| Formula | Case | Method | Remark | Segregation energy ΔE_seg from a bulk Rh substitutional site (negative if bound) [eV] |
|---|---|---|---|---|
| Mo segregated at the Σ7 (321)[-111] symmetric tilt grain boundary in fcc Rh | solute swapped for a Rh atom 0.5 Å from the plane of the boundary, one per 0.81 nm² of boundary area | r²SCAN | this method missed its lab check | 0.08 |